formula	space group	case	method	remark	result
In₃Ga₃P₂As₄	P3m1	cadmium-for-indium substitution (next to 4 P), 1 out of 9	PBEsol	-	substitution energy E_sub 0.8 eV
GeTe	-	selenium-for-tellurium substitution in a sheet, dopant: Se, 25%	r2SCAN	doubtful	valence band maximum below the vacuum level 5.7 eV